Pb3HfTi2O9 (P4mm) / PBE / volumetric mass density: 8.174 g/cm3 / mean nearest-neighbor separation: 2.038 Å / unit-cell edge length a: 3.932 Å / c: 13.66 Å / average of the 5 shortest interatomic distances from the Hf site: 2.029 Å